r2SCAN meta-GGA run on Ru2Al3 in I4/mmm, tetragonal, substitutional chromium on the ruthenium site, 1 of 10 replaced finished: substitution energy = 1.33 eV
r2SCAN meta-GGA run on V5Se4 in I4/m, tetragonal, substitutional yttrium on the vanadium site (12-fold site), 1 of 15 replaced finished: substitution energy = 1.77 eV
r2SCAN meta-GGA run on ScTaGa in P4/nmm, tetragonal, substitutional tin on the gallium site, 1 of 8 replaced finished: substitution energy = 0.07 eV
PET-OMat-S (machine-learned potential) run on rock-salt InAs in Fm-3m, Co substituting for In, 1 in 27 finished: substitution energy = -0.03 eV
DFT (PBEsol) run on dipotassium tritelluride in Pnma, orthorhombic, substitutional cesium on the potassium site, 1 of 24 replaced (remark: doubtful: it relaxed to a cell whose proportions differ from the given one's by over 8%) finished: substitution energy = -0.05 eV
optB88-vdW run on Hf3ZrSSe7 in P3m1, Bi substituting for Se (site 7 of 7), 1 in 21 (remark: doubtful: it includes the strain energy of another functional's geometry) finished: substitution energy = 2.93 eV
MACE-MPA-0 (machine-learned potential) run on Y2Ir3Rh in R-3m, rhombohedral, substitutional gold on the rhodium site, 1 of 4 replaced finished: substitution energy = 0.42 eV
WC run on Ba2RuRhGe2 in P-4m2, tetragonal, substitutional nickel on the rhodium site, 1 of 4 replaced (remark: doubtful: it includes the strain energy of another functional's geometry) finished: substitution energy = 0.85 eV